## In$_{2}$PdRu$_{2}$Hf (P4/mmm)
r2SCAN results
heat of formation: -0.5 eV/atom

## Ta$_{2}$TiGeC$_{2}$ (P6$_{3}$/mmc)
r2SCAN results
heat of formation: -0.7 eV/atom

## Ta2Ge (I4/mcm)
r2SCAN results
heat of formation: -0.3 eV/atom

## LiSi$_{2}$N$_{3}$ (Cmc2$_{1}$)
r2SCAN results
heat of formation: -1.3 eV/atom

## Ni$_{2}$Re$_{7}$Ti$_{9}$ (Cmmm)
r2SCAN results
heat of formation: -0.4 eV/atom

## PtHf$_{6}$Sb$_{2}$ (P$\bar{6}$2m)
r2SCAN results
heat of formation: -0.7 eV/atom

## Ru$_{6}$TiSi$_{5}$ (Cmmm)
r2SCAN results
heat of formation: -0.7 eV/atom

## W5O12 (Aem2)
r2SCAN results
heat of formation: -2.1 eV/atom

## A15 trichromium silicide, no spin
r2SCAN results
heat of formation: -0.2 eV/atom
experiment: Cr3Si (cubic, Pm-3n): formation enthalpy = -33.7 kcal/mol

## Be$_{2}$Ni$_{3}$Zr (Cmmm)
LDA results
heat of formation: -0.5 eV/atom

## LaRuSi (P4/nmm)
r2SCAN results
heat of formation: -0.8 eV/atom

## PaNaN$_{2}$ (I4$_{1}$/amd)
r2SCAN results
heat of formation: -1.4 eV/atom

## ZrHf$_{3}$YCa$_{2}$LiO$_{12}$ (P4$_{1}$)
r2SCAN results
heat of formation: -3.6 eV/atom

## rhombohedral barium titanium oxide
r2SCAN results
heat of formation: -3.4 eV/atom
experiment: BaTiO3 (P4mm): formation enthalpy = -1659.8 kJ/mol (298 K)

## TlInO$_{4}$H$_{2}$ (Pm)
r2SCAN results
heat of formation: -1.2 eV/atom

## Pd$_{4}$P (Cmmm)
r2SCAN results
heat of formation: -0.4 eV/atom

## Y$_{2}$HTe (P6$_{3}$mc)
r2SCAN+rVV10 results
heat of formation: -1.1 eV/atom

## OsRe$_{5}$Ti$_{14}$ScB$_{18}$ (Amm2)
r2SCAN results
heat of formation: -0.9 eV/atom

## ordered W$_{0.5}$Mo$_{0.5}$C (P$\bar{6}$m2)
r2SCAN results
heat of formation: -0.2 eV/atom

## Sr2BeSi2O7 (C2/c)
r2SCAN results
heat of formation: -3.2 eV/atom

## lanthanum nickel dicarbide (Amm2)
r2SCAN results
heat of formation: -0.3 eV/atom

## Al$_{2}$Ti$_{4}$O (P$\bar{3}$m1)
r2SCAN results
heat of formation: -1.0 eV/atom

## WC-type VN (P-6m2)
r2SCAN results
heat of formation: -1.4 eV/atom
experiment: VN (Fm-3m): formation enthalpy = -52 kcal/mol (298 K)